First-principles data

At the HSE06@PBE level, zinc-blende SiGe (110) (H-terminated 7.8 Å slab) shows a calculated lowest direct bandgap of 1.852 eV. According to PBE0, monoclinic HfZr3O8 (space group C2/m) has a calculated energy gap of 6.09 eV. At the DFT-PBEsol level, monoclinic Ba4CdSnAs4 (space group Cm) (remark: doubtful: the cell and its end members may not have kept one structure) shows a mixing energy relative to Ba2CdAs2 and Ba2SnAs2 in the Cmc21 structure of 42.92 meV atom⁻¹. At the DFT-PBE level, triclinic CsRbSb4S8 (space group P1) shows a directional harmonic mean hole mass ⟨1/m_h*⟩⁻¹ of 1.461 mₑ and a mixing energy relative to CsSb2S4 and RbSb2S4 in the P-1 structure of 1.206 meV atom⁻¹. At the DFT-PBEsol level, orthorhombic VW2CN2 (010) (space group Amm2) (7.1-Å-thick slab) shows a work function φ of 4.58 eV. At the DFT-PBE level, Mn substituting for Co in CoWP (space group Pnma) (1 in 8) shows an electronic density of states near the Fermi level (within about 0.4 eV) of 0.663 states/eV per atom. At the DFT-PBEsol level, a neutral germanium vacancy defect (site 1 of 2) in trigonal Pt2Ge (space group P31m) (27-atom simulation cell) shows an average outward displacement of the defect's nearest neighbors of -0.098 Å and a maximum host-atom displacement Δr_max of 0.608 Å. According to AM05, rhombohedral KNbO3 (space group R3m) has a calculated maximum bandgap in the neighbourhood of the Fermi energy of 2.393 eV and a calculated energy gap between occupied and unoccupied states of 2.393 eV. At the HSE06@PBE level, rhombohedral YAlO3 (space group R-3c) shows a calculated energy gap of 7.03 eV. At the DFT (LDA) level, GaN (10-10) (5.5-Å-thick slab) (remark: doubtful: it includes the strain energy of another functional's geometry) shows a specific surface energy of 1.85 J m-2. At the DFT-PBEsol level, neutral antisite hafnium on the rhodium sublattice in cubic HfRh3 (space group Pm-3m) (32-atom supercell, Hf-rich conditions) shows an energy of formation of -0.94 eV. At the PET-OMat-S (machine-learned potential) level, rhombohedral Pb7S6Se (space group R-3m) shows a formation energy per atom of -0.55 eV/atom.